Computed values

DFT-HSE06 predicts that a Si–H defect pair (Si<sub>Al</sub>–H<sub>i</sub>) in rhombohedral perovskite lanthanum aluminate (remark: Si_Al–H_i(+2) is lower with its parts further apart; shallow levels aren't counted) has a highest stable charge state of 2 e.